At the HSE06@PBE level, the (110) surface of HfSnS4 (space group Imma) (7.7 Å film) shows an E$_{vac}$ − E$_{VBM}$ of 6.75 eV.

At the MACE-MPA-0 (machine-learned potential) level, S substituting for Cl in Rb2ClI (space group P4/mmm) (1 in 8) shows a substitutional energy of 2.73 eV.

According to r²SCAN, the neutral point defect V$_{Sb}$ in Al$_3$PAsSb (space group P3m1) (24-atom supercell) has a computed ε(lowest unoccupied) − ε(highest occupied) of 0.000 eV.

At the r²SCAN level, TaNbN$_2$ (space group P-6m2) shows a D(E) averaged from about 0.4 eV below to about 0.4 eV above E$_F$ of 0.070 states/eV per atom.

According to WC, cubic gallium phosphide has a computed E$_g$ of 1.56 eV. When GaP (F-43m) is measured, the band gap is 2.26 eV (cubic, 300 K).

According to PBE, the point defect K$_{Sr}$ in SrBe$_3$O$_4$ (space group P-62c) (1 out of 6) (remark: doubtful: the moment doesn't fit the electron count, so bands are partly filled on this k-mesh) has a computed widest band gap in the vicinity of the Fermi level of 4.234 eV and a computed ε(lowest unoccupied) − ε(highest occupied) of 0.000 eV.

According to PBE, the (11-20) surface of Ga2AlAs3 (space group P3m1) (6.1 Å film) has an E$_{vac}$ − E$_{CBM}$ of 4.79 eV.

At the PBEsol level, the neutral point defect V$_{Sn}$ in SnPb$_3$Se$_4$ (space group Pm-3m) (32-atom supercell) shows an average outward breathing displacement of the defect's nearest neighbours of 0.183 Å and a largest displacement magnitude among host-lattice atoms of 0.183 Å.

At the PBE+D3(BJ) level, the neutral point defect V$_{Nb}$ in NbMoS$_4$ (space group P-3m1) (36-atom supercell) shows an average outward breathing displacement of the defect's nearest neighbours of -0.049 Å and a largest displacement magnitude among host-lattice atoms of 0.064 Å.

According to PET-OMat-S (machine-learned potential), the (11-20) surface of ScInN2 (space group R-3m) (8.2 Å film) has a surface energy per unit area of 1.92 J/m².

According to LDA, the tetragonal tungsten disilicide(001) surface (space group I4/mmm) (15.6-Å-thick slab) has a computed E$_g$ of 0.00 eV. In the lab, WSi2 (hexagonal, P6222) shows a band gap of 0.4 eV (film, resistivity vs temperature).

At the PBE level, the In$_2$AlPAs$_2$(11-20) surface (space group P3m1) (6.3-Å-thick slab) shows an E$_{vac}$ − E$_{VBM}$ of 5.17 eV.

At the PBE level, a sheet of HfZr3Se4Te4 shows an average nearest-neighbor distance ⟨d$_{NN}$⟩ of 2.757 Å, a thickness excluding van der Waals radii of 3.388 Å, a lattice parameter a of 7.737 Å, a mean separation ⟨d⟩ between hafnium and its 6 closest neighbors of 2.790 Å and a mean separation ⟨d⟩ between zirconium and its 6 closest neighbors of 2.808 Å.

According to rSCAN, the Mg$_4$S$_3$Te(11-20) surface (space group P3m1) (6.2-Å-thick slab) (remark: doubtful: it includes the strain energy of another functional's geometry) has a surface energy per unit area of 0.50 J/m².

At the PBEsol level, ferric oxide (space group R-3c) shows a D(E) averaged from about 0.4 eV below to about 0.4 eV above E$_F$ of 0.742 states/eV per atom, a spin polarisation near the Fermi level of -78.84 % and a highest spin magnetic moment among all atomic sites of 0.854 Bohr magnetons. Measurements on Fe2O3 (α, corundum, R-3c) find an ordered moment of 5 μB (for Fe, approximate, neutron diffraction).

At the PBEsol+D3(BJ) level, a 2D sheet of beta-H$_2$CdO$_2$ (4-layer) shows an E$_{vac}$ − E$_{VBM}$ of 4.16 eV.

At the r²SCAN level, the neutral point defect H$_{i}$ in ScZnSi (space group P-6m2) (36-atom supercell) shows a largest displacement magnitude among host-lattice atoms of 0.359 Å.

At the LDA level, C substituting for N (site 2 of 4) in YSc2N3 (space group Pmmm) (1 in 12) (remark: doubtful) shows a net μ$_{spin}$ per cell of 0.410 Bohr magnetons and a highest spin magnetic moment among all atomic sites of 0.166 Bohr magnetons.

According to PBEsol+D3(BJ), the (110) surface of Ga2PAs (space group C2/m) (7.6 Å film) has a vacuum work function of 5.08 eV.

According to rev-vdW-DF2, the point defect S$_{Se}$ (site 4 of 4) in NbWMo$_2$Se$_8$ (space group P-6m2) (1 out of 24) has a D(E) averaged from about 0.4 eV below to about 0.4 eV above E$_F$ of 0.248 states/eV per atom.

According to PBE, Sn$_7$Ge (space group P-43m) has a D(E) averaged from about 0.4 eV below to about 0.4 eV above E$_F$ of 0.120 states/eV per atom, a Hill shear modulus of 21.18 GPa, a Hill Young's modulus E$_H$ of 53.52 GPa, an enthalpy of mixing ΔH$_{mix}$ with respect to pure Fd-3m tin and Fd-3m germanium of 21.30 meV/atom, an isotropic Poisson ratio (VRH) of 0.263 and an empirically estimated Vickers hardness of 3.199 GPa.

According to PET-OMat-S (machine-learned potential), the iron(001) surface (space group Fd-3m) (6.1-Å-thick slab) has a surface energy per unit area of 2.57 J/m². As measured, Fe (α (bcc), Im-3m) has a mean surface energy of 2.2 J/m².

At the PW91 level, the point defect Bi$_{Nb}$ in a sheet of NbSSe (25% Bi-doped) (remark: doubtful) shows a vacuum work function of 5.73 eV.

At the PET-OMat-S (machine-learned potential) level, PtNiGeSi (space group P2$_1$/m) shows a lowest zone-center optical phonon frequency (negative if imaginary) of 77.34 cm⁻¹.